- MgZnCdSnSe₄ (space group I4̄): LDA average volume per atom 27.8 Å³ per atom
- CaYRh₄ (space group F4̄3m): HSE06 calculated bandgap energy 0.00 eV
- Nb₄ZnC₂S (space group P6̄m2): SevenNet-0 (machine-learned potential) compression modulus 143 GPa
- La₂Mn₂O₃Te₂ (space group Immm): LAK calculated Eg (direct) 1.553 eV
- Si₂CGe (space group P3m1), +2.4% (0001) biaxial strain: HSE06 density of states within about 0.2 eV of the Fermi energy 0.104 states/eV per atom
- ScTaP2 (space group R-3m), on the lattice of ScZrP2: HSEsol+SOC density of states within about 0.2 eV of the Fermi energy 0.332 states/eV per atom, Fermi velocity averaged over the Fermi surface 5.647 10⁵ m/s
- Hf₄Au₄InGa₃ (space group P4̄3m), external pressure of 2 GPa: PET-OMAD-S (machine-learned potential) average volume per atom 20.0 Å³ per atom
- ScAgTe2 (space group R3m): PET-OMAD-S+D3(BJ) (machine-learned potential) enthalpy of formation -0.71 eV per atom
- Mo₂Co₂PtNi (space group P4/mmm), at the lattice parameters of Fe₂Co₂PtNi: r2SCAN lowest optical phonon frequency at Γ (imaginary shown as negative) 106.8 cm^-1
- Sn₄MgS₅ (space group R3̄m): MACE-MPA-0 (machine-learned potential) stiffness matrix element C44 35.41 GPa, Poisson's ratio (Hill) 0.332, aggregate compressional wave velocity VP 4.394 km/s, transverse elastic wave velocity in the polycrystal 2.203 km/s, ΘD (elastic) 255.9 K
- Y₂Sc₂Se₃S (space group Pm): MACE-MPA-0 (machine-learned potential) enthalpy of formation -1.76 eV per atom
- TiNb₂Co (space group Imm2): MACE-MPA-0 (machine-learned potential) enthalpy of formation -0.05 eV per atom